brannerite-type MnV2O6 (C2/m): calculated and measured properties

### Formation energy
| source | value | notes |
|---|---|---|
| r2SCAN+rVV10 | -2.502 eV/atom | calculated |
| r2SCAN+U | -2.333 eV/atom | calculated |
| PBEsol | -2.199 eV/atom | calculated |
| r2SCAN+U+rVV10 | -2.323 eV/atom | calculated |
| r2SCAN | -2.46 eV/atom | calculated |
| lab | -477.9 kcal/mol, or -2.303 eV/atom | formation enthalpy, powder, 298.15 K, from the elements, solution calorimetry |